1. Mg2BaS3 (#164): DFT (r2SCAN) mean electron effective mass 0.51 electron masses
2. BiYO4 (#13): DFT (r2SCAN) mean electron effective mass 0.39 electron masses
3. Cd5SSe3Te (R3m): DFT (r2SCAN) mean electron effective mass 0.09 electron masses
4. Sn2SrS3 (#164): WC mean electron effective mass 0.21 electron masses
5. TlInMo2O8 (P-3m1): DFT (LDA) mean electron effective mass 2.61 electron masses
6. NbScLaNaO6 (#146): EV93 mean electron effective mass 2.78 electron masses
7. Al4TeSe3At4 (#1): HSE06+D3(BJ) (remark: doubtful) mean electron effective mass 0.35 electron masses
8. YLiSSe (#160): DFT (r2SCAN) mean electron effective mass 0.46 electron masses
9. Bi4S3OCl4 (#156): rVV10 (remark: doubtful) mean electron effective mass 0.74 electron masses
10. KZrO3 (C2/m): DFT (r2SCAN) mean electron effective mass 1.08 electron masses
11. Cd6SeTe5 (#115): WC mean electron effective mass 0.05 electron masses
12. LiNaGa2S4 (I-4): DFT-PBEsol mean electron effective mass 0.31 electron masses